At the DFT (r2SCAN) level, L12 Fe3Ni shows a density of states within about 0.4 eV of the Fermi energy of 0.913 states/eV per atom, a spin polarisation of the electronic states near the Fermi level of -72.33 % and a largest atomic spin magnetic moment of 2.882 Bohr magnetons.

At the r2SCAN+D3(BJ)-ATM level, Zr at the Pt position (site 2 of 2) in TiAl3-type VPt3 (substituted fraction x = 1/27) shows a density of states within about 0.4 eV of the Fermi energy of 0.771 states/eV per atom, a spin polarisation of the electronic states near the Fermi level of 41.55 %, a cell spin magnetic moment of 10.67 Bohr magnetons and a largest atomic spin magnetic moment of 1.548 Bohr magnetons.

At the DFT (r2SCAN) level, a neutral Mo monovacancy in tetragonal Ti3Mo2Ni (P4/mmm) (simulation box of 24 atoms) shows a density of states within about 0.4 eV of the Fermi energy of 1.035 states/eV per atom.

At the SOGGA level, orthorhombic BaSi2 (barium disilicide) (Cmmm) shows a density of states within about 0.4 eV of the Fermi energy of 0.516 states/eV per atom.

According to hybrid DFT (HSE06), Mo at the Ti position (15-fold site) in orthorhombic Ti3SnN (Cmcm) (substituted fraction x = 1/18) has a density of states within about 0.4 eV of the Fermi energy of 0.419 states/eV per atom.

According to DFT (r2SCAN), Mn at the Cu position (site 3 of 4) in trigonal Co3Cu4Al (P3m1) (6.25% Mn doping) has a density of states within about 0.4 eV of the Fermi energy of 0.514 states/eV per atom, a spin polarisation of the electronic states near the Fermi level of -48.95 %, a cell spin magnetic moment of 25.55 Bohr magnetons and a largest atomic spin magnetic moment of 3.759 Bohr magnetons.

According to DFT-PBEsol, neutral interstitial O in orthorhombic Mg5AgZn2 (Fmmm) (simulation box of 32 atoms) has a density of states within about 0.4 eV of the Fermi energy of 0.309 states/eV per atom.

According to vdW-DF-cx, a neutral Ga antisite on the Ru site in rhombohedral Sr2RuGa (R3m) (simulation box of 28 atoms) has a density of states within about 0.4 eV of the Fermi energy of 0.724 states/eV per atom.

According to HSEsol, a neutral Pt monovacancy in hexagonal Ti3PtC2 (P63/mmc) (simulation box of 48 atoms) has a density of states within about 0.4 eV of the Fermi energy of 0.428 states/eV per atom.

At the optB88-vdW level, P at the Te position in rhombohedral LaYBiTe (R3m) (substituted fraction x = 1/7) shows a density of states within about 0.4 eV of the Fermi energy of 0.461 states/eV per atom.

At the DFT-PBEsol level, neutral interstitial H in cubic VF3 (vanadium(III) fluoride) (Pm-3m) (simulation box of 32 atoms) shows a density of states within about 0.4 eV of the Fermi energy of 0.571 states/eV per atom, a spin polarisation of the electronic states near the Fermi level of 99.97 %, a cell spin magnetic moment of 15 Bohr magnetons and a largest atomic spin magnetic moment of 1.608 Bohr magnetons.

According to DFT (r2SCAN), Al at the Fe position in orthorhombic Fe2Co3Pt3 (Pmmm) (substituted fraction x = 1/8) has a density of states within about 0.4 eV of the Fermi energy of 0.602 states/eV per atom, a spin polarisation of the electronic states near the Fermi level of -57.43 %, a cell spin magnetic moment of 48.96 Bohr magnetons and a largest atomic spin magnetic moment of 3.309 Bohr magnetons.

At the LAK level, monoclinic HfTiO (P2/m) shows a density of states within about 0.4 eV of the Fermi energy of 0.302 states/eV per atom.

At the AM05 level, rhombohedral Pt3Sn4 (R-3m) shows a density of states within about 0.4 eV of the Fermi energy of 0.332 states/eV per atom.

At the DFT-PBEsol level, a neutral Sc antisite on the Sb site in hexagonal Sc10Ga3Sb3 (P-62m) (simulation box of 32 atoms) shows a density of states within about 0.4 eV of the Fermi energy of 0.942 states/eV per atom.

According to DFT (r2SCAN), substitutional Zn in hcp nickel (substituted fraction x = 1/36) has a density of states within about 0.4 eV of the Fermi energy of 1.384 states/eV per atom, a spin polarisation of the electronic states near the Fermi level of -76.71 % and a largest atomic spin magnetic moment of 0.737 Bohr magnetons.

At the hybrid DFT (HSE06) level, Ga substituting for Al in La2PtAl (R3m) (1 in 8) shows a density of states within about 0.4 eV of the Fermi energy of 0.660 states/eV per atom.

At the optB88-vdW level, a neutral Ge-on-Ca antisite in CaGeN (P4/nmm) (24-atom cell) shows a density of states within about 0.4 eV of the Fermi energy of 0.167 states/eV per atom.

According to vdW-DF3-opt1, cubic SrCu7O12 (Im-3) has a density of states within about 0.4 eV of the Fermi energy of 0.542 states/eV per atom.

At the optPBE-vdW level, La at the Hf position in tetragonal HfNi2Si2 (I4/mmm) (substituted fraction x = 1/5) shows a density of states within about 0.4 eV of the Fermi energy of 0.586 states/eV per atom.

According to hybrid DFT (HSE06), neutral interstitial O in orthorhombic Ti5NbAl6 (Immm) (simulation box of 36 atoms) has a density of states within about 0.4 eV of the Fermi energy of 0.504 states/eV per atom.

At the DFT (r2SCAN) level, Pt substituting for Sn in D019 Ti3Sn (P63/mmc) (8.33% Pt) (remark: doubtful: the average over energy may be far from the value at the Fermi level itself, and can even change the other way) shows a density of states within about 0.4 eV of the Fermi energy of 1.099 states/eV per atom.

According to DFT (r2SCAN), a neutral Bi antisite on the Hf site (site 1 of 2) in hexagonal Hf4SnC2Bi (P-6m2) (simulation box of 32 atoms) has a density of states within about 0.4 eV of the Fermi energy of 0.380 states/eV per atom.

At the DFT (r2SCAN) level, a neutral Zn antisite on the Rh site (next to 4 Rh, 4 W and 4 Zn) in tetragonal W2Rh3Zn (P4/mmm) (simulation box of 24 atoms) shows a density of states within about 0.4 eV of the Fermi energy of 0.467 states/eV per atom.

According to hybrid DFT (HSE06), tetragonal Nb4Mo3Cr (P4/mmm) has a density of states within about 0.4 eV of the Fermi energy of 0.643 states/eV per atom.

According to SCAN+rVV10, Pd at the Co position in orthorhombic Ti3Co (Cmcm) (substituted fraction x = 1/6) has a density of states within about 0.4 eV of the Fermi energy of 1.209 states/eV per atom.

According to LAK, orthorhombic ordered Sn1.5Si1.5C (Pmm2) has a density of states within about 0.4 eV of the Fermi energy of 0.122 states/eV per atom.

According to r2SCAN+rVV10, Ta at the Mo position (site 1 of 2) in tetragonal ordered NbW0.25Mo0.75 (P4/mmm) (substituted fraction x = 1/12) has a density of states within about 0.4 eV of the Fermi energy of 0.727 states/eV per atom.

At the DFT-PBEsol level, Y at the Nb position in Nb2AlC MAX phase (substituted fraction x = 1/16) shows a density of states within about 0.4 eV of the Fermi energy of 0.367 states/eV per atom.

At the DFT (r2SCAN) level, Al substituting for Ge (site 4 of 8) in SnGe8Si (R3m) (1 in 24) shows a density of states within about 0.4 eV of the Fermi energy of 0.110 states/eV per atom.

According to hybrid DFT (HSE06), a 2D form of Zr2NbSe6 (remark: doubtful) has a density of states within about 0.4 eV of the Fermi energy of 0.338 states/eV per atom.

According to DFT (r2SCAN), Fe at the Pt position in tetragonal PtIn6 (P4/mmm) (substituted fraction x = 1/4) has a density of states within about 0.4 eV of the Fermi energy of 0.461 states/eV per atom, a spin polarisation of the electronic states near the Fermi level of -3.51 %, a cell spin magnetic moment of 2.572 Bohr magnetons and a largest atomic spin magnetic moment of 2.743 Bohr magnetons.